Calculated properties

H₂O adsorbate on chlorinated P2_1/c HfO₂(-111), 2.3 terminal and 6.9 bridging Cl nm⁻², molecularly adsorbed at 0.76 per nm² / r2SCAN+rVV10 / energy cost of deforming the surface to its adsorbed geometry: 0.50 eV / adsorbate deformation energy: 0.02 eV / interaction term of the adsorption energy, with adsorbate and surface in their deformed geometries: -0.91 eV / non-local dispersion part of the adsorption energy: -0.14 eV / ΔZPE of adsorption: 0.11 eV / highest-frequency harmonic mode of the adsorbate: 3802 cm⁻¹